First-principles data

Calculations on intermetallic Ni₅ZnAl₆ (space group Cmmm) with DFT-r2SCAN yield a mean interband ε2 from 800 to 2500 nm of 15. With DFT-r2SCAN, we obtain for intermetallic SmCuIn (space group P-62m) a mean interband ε2 from 800 to 2500 nm of 32. With DFT-r2SCAN, we obtain for scandium platinum germanide (ScPtGe) (space group P-62m) a mean interband ε2 from 800 to 2500 nm of 16. Calculations on intermetallic Ag₆Au₅Ga (space group Immm) with DFT-r2SCAN yield a mean interband ε2 from 800 to 2500 nm of 24. With DFT-r2SCAN, we obtain for intermetallic ZrHg₂In (space group P4/mmm) a mean interband ε2 from 800 to 2500 nm of 21. Calculations on YIrCuGe2 (space group I-4m2) with DFT-r2SCAN yield a mean interband ε2 from 800 to 2500 nm of 34. Calculations on intermetallic Au₂NbAl (space group P4/mmm) with DFT-r2SCAN yield a mean interband ε2 from 800 to 2500 nm of 22. Calculations on scandium bismuth nitride (Sc₄Bi₂N) (space group I4/mmm) with DFT-r2SCAN yield a mean interband ε2 from 800 to 2500 nm of 24.